Computed values

[transition-state theory on HSE06-D3(BJ)//r2SCAN+rVV10] amorphous HfO2 with 6.7 OH per nm², reaction O-H* + Hf(NMe2)4 → O-Hf(NMe2)3* + HNMe2 (Hf(NMe2)4 = tetrakis(dimethylamido)hafnium) at a full inhibitor layer of 1-octanethiol (bound by OctSH + OH* → C8H17S* + H2O; 4.2 per nm²), 1.19 nm² cell, gas at 10 Pa (remark: not checked against measurements; from a constrained structure, not a true saddle; one patch of a glass that a learned potential made; with estimated vibrations): log k (base 10, k in s⁻¹) for the surface reaction from the adsorbed state at 250 °C = -36.8
[transition-state theory on optB88-vdW//r2SCAN+rVV10] TiN (100), bare, MoCl5 adsorbed on a full inhibitor layer of benzoic acid (bound by PhCOOH → C7H5O2* + ½ H2; 5.6 per nm²), less one molecule per cell,, 1.78 nm² cell (remark: not checked against measurements; each molecule is taken to wait as the bound ion; the adsorbed precursor is ionized, so this holds only at about one per cell; with estimated vibrations): molecular desorption activation energy from the local Arrhenius slope at 400 °C = 1.70 eV, log10 of the rate coefficient for molecular desorption in s⁻¹ at 250 °C = 0.4, log10 of the rate coefficient for molecular desorption in s⁻¹ at 400 °C = 4.1, log10 of the rate coefficient for molecular desorption in s⁻¹ at 550 °C = 6.4